[hybrid DFT (HSE06)] IrPtW2 in No. 123, (110) surface, film 5.8 angstroms in thickness (remark: doubtful: it includes the strain energy of another functional's geometry): surface energy = 3.55 J/m2
[HSE12] Au2RhSc in No. 139, (100) surface, film 3.9 angstroms in thickness (remark: doubtful): density of states within about 0.2 eV of the Fermi level = 0.257 states/eV per atom